Calculated properties

formula & case & theory & remark & result \\
\hline
CH$_3$C(O)$_2$CHC(CH$_3$)O on the (111) surface of molybdenum & - & optB88-vdW//rev-vdW-DF2 & the same calculation in rev-vdW-DF2 missed its lab check & formation energy (against CH4(g), H2O(g) and H2(g)) 1.48 eV \\
Ga vacancy near the buried interface between amorphous HfO$_2$ (top) and amorphous InGa$_3$Zn$_2$O$_8$ (bottom) & 3.0 angstroms inside the InGa$_3$Zn$_2$O$_8$ (amorphous) from interface 1 & HSE & one site in one model; shallow levels aren't counted; the defect moves or rebonds away from this site; includes a wider rearrangement of the stack & stable charge with the Fermi level at the VBM of amorphous InGa3Zn2O8 3 e; stable charge with the Fermi level at the CBM of amorphous InGa3Zn2O8 -3 e \\
water-solvated [PbCl$_2$(H$_2$O)] complex & trigonal pyramidal, S = 0 & B3LYP-D4/C-PCM with 12 explicit outer waters & - & mean bond length from Pb to Cl 2.710 Å; mean bond length from Pb to water 2.433 Å; number of hydrogen bonds donated to the outer waters 2; number of hydrogen bonds accepted from the outer waters 4 \\
amorphous In-Ga oxide (In:Ga = 1:1) & O atom (bonded to 2 In and 1 Ga; 3.62 Å from the defect) at interstitial H (charge +1; as a hydroxyl; nearest metals Ga at 2.4 Å, In at 2.7 Å, Ga at 3.0 Å, Ga at 3.0 Å and In at 3.1 Å) & r²SCAN & such values missed their lab check; a learned potential made the glass & quadrupole coupling C_Q of ¹⁷O 5.32 MHz; field-gradient asymmetry η 0.28 \\